Q: What does optB88-vdW//rev-vdW-DF2 give for HCOO(ads) on O-precovered Mo(110) with an O areal density of 10.7 × 10^14 cm⁻² (surface cell area 1.12 nm²) (remark: the same calculation in rev-vdW-DF2 missed its lab check on clean surfaces; the layer has a lower arrangement that the search missed)?
A: The formation energy E_f with respect to gaseous H2O, CH4 and H2 is 0.09 eV and the adsorption energy penalty vs. the clean surface (positive = weaker binding) is 0.35 eV.

Q: What does HISS give for Cl at an interstitial site in a-Ga2O3 (relative to ½Cl2 with E_F at the conduction band minimum, for a site whose q = -1 configuration is chloride, Cl bridging two Ga atoms at 2.38 and 2.54 Å) (remark: a learned potential made the glass; not checked against measurements; one site in one model)?
A: The E_form, charge state -1 is -1.78 eV.